B_Si at the a-Ti₀.₅₀Si₀.₅₀/Si contact (plane 4, site 1, 4 Si neighbours, sample 23)
functional: r2SCAN
ΔV on dopant incorporation: -11.2 Å3
residual energy (dopant removed): 0.00032 eV
magnitude of the residual volume change ΔV_res after dopant removal: 0.061 Å3